{"formula": "Ba2Sr2Cu", "sg": "P4/mmm", "case": "neutral native Sr interstitial, simulation box of 30 atoms", "xc": "HSE06", "remark": "doubtful: the cell, or its vacuum, may be too small for this result", "D(E) averaged from about 0.4 eV below to about 0.4 eV above E_F [states/eV per atom]": 1.047}
{"formula": "Hf2Ta4Si3Ge", "sg": "Amm2", "xc": "PBEsol", "heat of formation [eV per atom]": -0.66}
{"formula": "Ti3NbMn4", "sg": "Pmmm", "case": "Cd substituting for Mn (next to 4 Nb and 4 Ti), 12.5% Cd", "xc": "PBEsol", "remark": "doubtful", "total magnetization of the cell [Bohr magnetons]": 1.072}
{"formula": "CsAcSSe", "sg": "R3m", "xc": "r2SCAN", "heat of formation [eV per atom]": -2.12}